Computed values

cubic zinc sulfide, P_{i} migration, path: the lowest for long-range travel, charge -1 by DFT-PBEsol (remark: a rival form or path lies close; not checked against measurements) → minimum eigenvalue of ΔP_ij = P_ij(saddle) − ⟨P_ij(ground state)⟩, averaged over orientations, P being the elastic dipole tensor (positive for expansion) -6.4 eV, ΔP_2 (ΔP_1 ≤ ΔP_2 ≤ ΔP_3), principal values of the saddle-point elastic dipole minus the orientation-averaged ground-state dipole, positive = expansive 1.4 eV, largest principal value of the saddle-point elastic dipole tensor relative to the orientationally averaged ground-state dipole tensor (positive for lattice expansion) 4.3 eV
o-hafnium oxide (Pca21), B_{i} migration, path: the lowest for long-range travel along one line, charge +3 by DFT-PBEsol (remark: a rival form or path lies close; not checked against measurements) → minimum eigenvalue of ΔP_ij = P_ij(saddle) − ⟨P_ij(ground state)⟩, averaged over orientations, P being the elastic dipole tensor (positive for expansion) -8.4 eV, ΔP_2 (ΔP_1 ≤ ΔP_2 ≤ ΔP_3), principal values of the saddle-point elastic dipole minus the orientation-averaged ground-state dipole, positive = expansive 1.1 eV, largest principal value of the saddle-point elastic dipole tensor relative to the orientationally averaged ground-state dipole tensor (positive for lattice expansion) 5.3 eV
m-zirconia, vacancy-assisted diffusion of substitutional F on O sites, path: the lowest for long-range travel within one plane, charge +3 by DFT-r2SCAN (remark: the pair may not be bound; a rival form or path lies close; not checked against measurements) → minimum eigenvalue of ΔP_ij = P_ij(saddle) − ⟨P_ij(ground state)⟩, averaged over orientations, P being the elastic dipole tensor (positive for expansion) -8.3 eV, ΔP_2 (ΔP_1 ≤ ΔP_2 ≤ ΔP_3), principal values of the saddle-point elastic dipole minus the orientation-averaged ground-state dipole, positive = expansive -1.8 eV, largest principal value of the saddle-point elastic dipole tensor relative to the orientationally averaged ground-state dipole tensor (positive for lattice expansion) 1.6 eV
germanium-I, P_{i} migration, path: the lowest for long-range travel, charge +1 by DFT-r2SCAN (remark: a rival form or path lies close; this method missed its lab check) → minimum eigenvalue of ΔP_ij = P_ij(saddle) − ⟨P_ij(ground state)⟩, averaged over orientations, P being the elastic dipole tensor (positive for expansion) -9.4 eV, ΔP_2 (ΔP_1 ≤ ΔP_2 ≤ ΔP_3), principal values of the saddle-point elastic dipole minus the orientation-averaged ground-state dipole, positive = expansive 0.1 eV, largest principal value of the saddle-point elastic dipole tensor relative to the orientationally averaged ground-state dipole tensor (positive for lattice expansion) 5.6 eV
fluorite-type CoSi2 (Fm-3m), H migration by the interstitial mechanism, path: the lowest for long-range travel by DFT-r2SCAN (remark: not checked against measurements) → minimum eigenvalue of ΔP_ij = P_ij(saddle) − ⟨P_ij(ground state)⟩, averaged over orientations, P being the elastic dipole tensor (positive for expansion) -5.0 eV, ΔP_2 (ΔP_1 ≤ ΔP_2 ≤ ΔP_3), principal values of the saddle-point elastic dipole minus the orientation-averaged ground-state dipole, positive = expansive 1.6 eV, largest principal value of the saddle-point elastic dipole tensor relative to the orientationally averaged ground-state dipole tensor (positive for lattice expansion) 7.8 eV
fcc Ir (Fm-3m), Nb migration by the vacancy mechanism, path: the lowest for long-range travel, on Ir's site, paired with a vacancy of Ir by RPBE (remark: a rival form or path lies close; the same calculation in PBEsol missed its lab check) → minimum eigenvalue of ΔP_ij = P_ij(saddle) − ⟨P_ij(ground state)⟩, averaged over orientations, P being the elastic dipole tensor (positive for expansion) -3.7 eV, ΔP_2 (ΔP_1 ≤ ΔP_2 ≤ ΔP_3), principal values of the saddle-point elastic dipole minus the orientation-averaged ground-state dipole, positive = expansive 6.5 eV, largest principal value of the saddle-point elastic dipole tensor relative to the orientationally averaged ground-state dipole tensor (positive for lattice expansion) 19.5 eV
diamond cubic silicon (Fd-3m), He_{i} migration, path: the lowest for long-range travel, charge 0 by DFT-r2SCAN (remark: this method missed its lab check) → minimum eigenvalue of ΔP_ij = P_ij(saddle) − ⟨P_ij(ground state)⟩, averaged over orientations, P being the elastic dipole tensor (positive for expansion) -3.1 eV, ΔP_2 (ΔP_1 ≤ ΔP_2 ≤ ΔP_3), principal values of the saddle-point elastic dipole minus the orientation-averaged ground-state dipole, positive = expansive 3.2 eV, largest principal value of the saddle-point elastic dipole tensor relative to the orientationally averaged ground-state dipole tensor (positive for lattice expansion) 3.2 eV
wurtzite GaN (P63mc), In migration by the vacancy mechanism, path: the lowest for long-range travel within one plane, on Ga's site, paired with a vacancy of Ga, charge -3 by DFT-PBEsol (remark: a rival form or path lies close; not checked against measurements) → minimum eigenvalue of ΔP_ij = P_ij(saddle) − ⟨P_ij(ground state)⟩, averaged over orientations, P being the elastic dipole tensor (positive for expansion) -11.3 eV, ΔP_2 (ΔP_1 ≤ ΔP_2 ≤ ΔP_3), principal values of the saddle-point elastic dipole minus the orientation-averaged ground-state dipole, positive = expansive -3.3 eV, largest principal value of the saddle-point elastic dipole tensor relative to the orientationally averaged ground-state dipole tensor (positive for lattice expansion) 5.0 eV
rock salt titanium nitride (Fm-3m), vacancy-assisted diffusion of substitutional W on Ti sites, path: the lowest for long-range travel by DFT-PBEsol (remark: a rival form or path lies close; not checked against measurements) → minimum eigenvalue of ΔP_ij = P_ij(saddle) − ⟨P_ij(ground state)⟩, averaged over orientations, P being the elastic dipole tensor (positive for expansion) -0.4 eV, ΔP_2 (ΔP_1 ≤ ΔP_2 ≤ ΔP_3), principal values of the saddle-point elastic dipole minus the orientation-averaged ground-state dipole, positive = expansive 8.7 eV, largest principal value of the saddle-point elastic dipole tensor relative to the orientationally averaged ground-state dipole tensor (positive for lattice expansion) 31.5 eV
hcp ruthenium, vacancy-assisted diffusion of substitutional Si on Ru sites, path: the lowest for long-range travel by DFT-PBEsol (remark: a rival form or path lies close; this method missed its lab check) → minimum eigenvalue of ΔP_ij = P_ij(saddle) − ⟨P_ij(ground state)⟩, averaged over orientations, P being the elastic dipole tensor (positive for expansion) -2.1 eV, ΔP_2 (ΔP_1 ≤ ΔP_2 ≤ ΔP_3), principal values of the saddle-point elastic dipole minus the orientation-averaged ground-state dipole, positive = expansive 1.5 eV, largest principal value of the saddle-point elastic dipole tensor relative to the orientationally averaged ground-state dipole tensor (positive for lattice expansion) 12.5 eV
fcc nickel, vacancy-assisted diffusion of substitutional Ru on Ni sites, path: the lowest for long-range travel by RPBE (remark: a rival form or path lies close; this method missed its lab check) → minimum eigenvalue of ΔP_ij = P_ij(saddle) − ⟨P_ij(ground state)⟩, averaged over orientations, P being the elastic dipole tensor (positive for expansion) -3.6 eV, ΔP_2 (ΔP_1 ≤ ΔP_2 ≤ ΔP_3), principal values of the saddle-point elastic dipole minus the orientation-averaged ground-state dipole, positive = expansive 0.8 eV, largest principal value of the saddle-point elastic dipole tensor relative to the orientationally averaged ground-state dipole tensor (positive for lattice expansion) 7.0 eV
bixbyite In2O3 (Ia-3), Zn migration by the interstitial mechanism, path: the lowest for long-range travel, charge +2 by DFT-HSE06 (remark: not checked against measurements) → minimum eigenvalue of ΔP_ij = P_ij(saddle) − ⟨P_ij(ground state)⟩, averaged over orientations, P being the elastic dipole tensor (positive for expansion) -1.5 eV, ΔP_2 (ΔP_1 ≤ ΔP_2 ≤ ΔP_3), principal values of the saddle-point elastic dipole minus the orientation-averaged ground-state dipole, positive = expansive 8.7 eV, largest principal value of the saddle-point elastic dipole tensor relative to the orientationally averaged ground-state dipole tensor (positive for lattice expansion) 10.9 eV